Q: What does HSE06 on r²SCAN+rVV10 geometries give for boron- and lanthanum-codoped wurtzite AlN, with 4.17% and 4.17% of cation sites occupied, respectively (zero stress, one Al44B2La2N48 SQS supercell, best unconstrained minimum-energy path found for switching 48 f.u.)?
A: The theoretical Eg (at the transition state) is 4.36 eV.

Q: What does HSE06 on r²SCAN+rVV10 geometries give for perovskite-phase BaTiO3 with Ca occupying 2 of the Ba sites and Hf occupying 2 of the Ti sites in 8 formula units (SG Cm, 1 SQS cell, unstressed) (remark: not checked against measurements)?
A: The theoretical Eg is 3.97 eV.

Task: estimate the HSE06 on r²SCAN+rVV10 geometries result for Hf0.5Zr0.5O2 in the polar orthorhombic Pca2_1 structure doped with Si at 3.12% of cation sites and containing uncompensated O vacancies at 3.12% of O sites (fully relaxed, single Zr16Hf15SiO62 SQS) (remark: not checked against measurements).
Answer: theoretical Eg (counting any defect levels) 2.15 eV

Task: estimate the r²SCAN+rVV10 result for cation-codoped polar orthorhombic ZrO2 containing Ba (6.25% of cation sites) and Ta (12.5% of cation sites) (fully relaxed, single Zr26Ta4Ba2O64 SQS) (remark: not checked against measurements).
Answer: theoretical Eg (counting any defect levels) 3.53 eV

Q: What does HSE06 on r²SCAN+rVV10 geometries give for cation-codoped polar orthorhombic ZrO2 containing Ba (3.12% of cation sites) and W (3.12% of cation sites) (fully relaxed, single Zr30BaWO64 SQS) (remark: not checked against measurements)?
A: The theoretical Eg (counting any defect levels) is 3.75 eV.

Task: estimate the HSE06 on r²SCAN+rVV10 geometries result for HfO2:Gd (Pca2₁, 6.25% cation-site substitution, 1.56% of O sites vacant for charge balance) ((111)-oriented film at -2% epitaxial strain, biaxial, one Hf30Gd2O63 special quasirandom structure, uniform switching through the Pbcm phase, oxygen ions passing through the cation planes) (remark: 4f levels left out).
Answer: theoretical Eg (at the transition state) 4.80 eV

Q: What does HSE06 on r²SCAN+rVV10 geometries give for Sc-doped wurtzite Zn0.67Mg0.33O with Sc on 4.17% of cation sites and charge-compensating vacancies on 2.08% of cation sites (fully relaxed, single Zn29Mg16Sc2O48 SQS) (remark: this method missed its lab check)?
A: The theoretical Eg (counting any defect levels) is 3.10 eV.

Q: What does DD-PBE0 on r²SCAN+rVV10 geometries give for rutile TiO2 with 2 Zn for Ti and 4 Ta for Ti in 12 formula units (lowest arrangement found, stress-free, space group Cmmm) (remark: not checked against measurements)?
A: The theoretical Eg is 3.61 eV.

Task: estimate the HSE06 on r²SCAN+rVV10 geometries result for wurtzite Zn0.67Mg0.33O with Hf on 4.17% of the cation sites and compensating vacancies on 4.17% of the cation sites (stress-free, one quasi-random Zn28Mg16Hf2O48 cell) (remark: this method missed its lab check).
Answer: theoretical Eg (counting any defect levels) 3.28 eV

Q: What does optB86b-vdW give for a bilayer of GaSe-type GaInS2 (S-Ga-In-S from the bottom) on HfSe2 in AbC BccB stacking (sites lettered from the bottom, anions in capitals, strained to a common lattice) (remark: not checked against measurements)?
A: The theoretical Eg is 0.47 eV.

Task: estimate the HSE06 on r²SCAN+rVV10 geometries result for wurtzite AlN with In on 16.7% of the cation sites and Y on 16.7% of the cation sites (stress-free, one quasi-random Al32In8Y8N48 cell, lowest unconstrained path found for polarization reversal in 48 formula units).
Answer: theoretical Eg (at the transition state) 3.32 eV

Q: What does HSE06 on r²SCAN+rVV10 geometries give for a bilayer of BiTeCl (Cl-Bi-Te from the bottom) on BiTeCl (Te-Bi-Cl from the bottom) in AbC BcA stacking (stacking sequence read from the bottom up, capital letters denote anions) (remark: not checked against measurements)?
A: The theoretical Eg is 2.36 eV.

Task: estimate the HSE06 on r²SCAN+rVV10 geometries result for a bilayer of PtSSe (Se-Pt-S from the bottom) on PtSe2 in AbC AbC stacking (sites lettered from the bottom, anions in capitals, strained to a common lattice) (remark: not checked against measurements).
Answer: theoretical Eg 1.36 eV

Q: What does rev-vdW-DF2 give for an antiparallel bilayer of H-WTe2 on PtS2 in AbC AcA stacking (stacking order: bottom → top, anions: uppercase, in-plane lattices: strained to match) (remark: not checked against measurements)?
A: The theoretical Eg is 0.67 eV.

Q: What does DFT (LDA) give for antipolar orthorhombic (Pbca) HfO2 with Y on 6.25% of the cation sites and compensating vacancies on 1.56% of the O sites (clamped to the polar phase's (111) plane at +2% biaxial strain, in its own lowest orientation, one quasi-random Hf30Y2O63 cell) (remark: not checked against measurements)?
A: The theoretical Eg (counting any defect levels) is 3.96 eV.

Q: What does rev-vdW-DF2 with spin-orbit coupling give for bilayer WSSe with the Se–Se interface (S–W–Se/Se–W–S) and AbA BcB stacking (under +4% biaxial strain, stacking listed bottom to top, anions in uppercase) (remark: not checked against measurements)?
A: The theoretical Eg is 0.70 eV.

Task: estimate the HSE06 on r²SCAN+rVV10 geometries result for Be+Hf co-substituted rocksalt AlN (cation-site fractions: 8.33% Be, 8.33% Hf) (fully relaxed, single Al40Be4Hf4N48 SQS) (remark: this method missed its lab check).
Answer: theoretical Eg (counting any defect levels) 3.51 eV

Task: estimate the r²SCAN+rVV10 result for AlN in the flat-layer P6_3/mmc-type hexagonal structure (planarity imposed), with Ca on 16.7% and Hf on 16.7% of cation sites (in-plane cell vectors of the wurtzite phase's (0001) plane scaled by -2% biaxial strain, one special quasi-random Al32Ca8Hf8N48 cell) (remark: the same calculation in HSE06 missed its lab check).
Answer: theoretical Eg (counting any defect levels) 1.92 eV

Q: What does HSE06 on r²SCAN+rVV10 geometries give for GaN in the flat-layer P6_3/mmc-type hexagonal structure (planarity imposed), with Mg on 8.33% and Si on 8.33% of cation sites (in-plane cell vectors of the wurtzite phase's (0001) plane scaled by 0% biaxial strain, one special quasi-random Ga40Mg4Si4N48 cell) (remark: this method missed its lab check)?
A: The theoretical Eg (counting any defect levels) is 3.08 eV.

Q: What does HSE06 on r²SCAN+rVV10 geometries give for monolayer NbOF2 in the NbOI2 structure (optimized after seeding polar displacements) (remark: not checked against measurements; another form is lower than the polar one)?
A: The theoretical Eg is 1.46 eV.

Task: estimate the DFT (LDA) result for P21/c HfO2 with 6.25% of the cations replaced by La, charge-balanced by O vacancies at 1.56% site concentration (epitaxially strained to the (111) plane of the polar phase at +3% biaxial strain, in its own lowest-energy orientation, single Hf30La2O63 SQS) (remark: not checked against measurements).
Answer: theoretical Eg (counting any defect levels) 3.58 eV

Task: estimate the optB86b-vdW result for an antiparallel bilayer of MgCl2 on PtS2 in AbC BaC stacking (sites lettered from the bottom, anions in capitals, strained to a common lattice) (remark: not checked against measurements).
Answer: theoretical Eg 1.74 eV

Q: What does DFT-PBEsol give for the perovskite compound KNbO3 (epitaxial (111) film at +2% misfit strain, monoclinic Cm) (remark: not checked against measurements)?
A: The theoretical Eg is 2.33 eV.

Q: What does rev-vdW-DF2 with spin-orbit coupling give for a 5-layer stack of H-MoTe2 in AbA BcB AbA CaC AbA stacking (stacking sequence read from the bottom up, capital letters denote anions) (remark: not checked against measurements)?
A: The theoretical Eg is 0.74 eV.